Computed values

Crystal & Symmetry & Case & Functional & Remark & Isotropic ²³Na hyperfine coupling a [MHz] & Axial ²³Na hyperfine coupling b (A∥ = a + 2b) [MHz] \\
\hline
α-quartz silica & P3$_{2}$21 & Zr$_\text{Si}$–Na$_\text{i}$ pair, charge 0, spin 1/2, about C1 symmetry, nucleus: Na with 6 O at 2.14 to 2.47 Å, part of the defect, 3.16 Å from the atom with the most spin & PBEsol on HSE06 geometries & this charge is never the stable one; the isotropic part lacks core polarization & 20.1 & 0.49 \\
periclase (magnesium oxide) & - & Na$_\text{Mg}$–V$_\text{O}$ pair, charge 0, spin 1/2, about C4v symmetry, nucleus: Na with 5 O at 2.21 to 2.22 Å, part of the defect, 4.27 Å from the atom with the most spin & DFT-HSE06 & the isotropic part lacks core polarization & 42.1 & 6.76 \\
wurtzite aluminum nitride & - & Na$_\text{Al}$ center, charge 0, spin 1, about Cs symmetry, nucleus: Na with 4 N at 2.15 to 2.21 Å, part of the defect, 2.21 Å from the atom with the most spin & r2SCAN on HSE06 geometries & the isotropic part lacks core polarization & -16.7 & -6.32 \\